Calculated properties

At the PET-OMAD-S (machine-learned potential) level, Ru3CuAl4 (space group No. 123) shows a compression modulus of 180 GPa.
At the r2SCAN+D3(BJ) level, VAsO5 (space group No. 129) (remark: without LO-TO splitting) shows an ω_max(Γ) of 1036 cm^-1.
At the DFT-PBEsol level, Co2SbAsO2 (space group No. 4) shows an average electron effective mass of 0.98 m_e.
At the DFT-PBEsol level, ordered Cs0.5K0.5LiSe (space group No. 99) shows a length of lattice vector a of 4.527 Å, a c lattice constant of 7.785 Å, a crystal density of 3.579 g/cm3 and an average nearest-neighbour interatomic distance of 2.883 Å.
According to TM, gamma-MoC (space group P-6m2) (+1% biaxial strain in the (0001) plane) has a volume of 10.4 Å3/atom.
At the HLE17 level, CaPbWO6 (space group No. 149) (on the lattice of SrPbWO6) shows a computed E_g^dir of 1.842 eV.
According to DFT-r2SCAN, RbIn2TlSe4 (space group No. 187) (remark: without LO-TO splitting) has an ω_max(Γ) of 206 cm^-1.
At the DFT-r2SCAN level, PbGe4SSe4 (space group No. 160) (remark: without LO-TO splitting) shows an ω_max(Γ) of 243 cm^-1.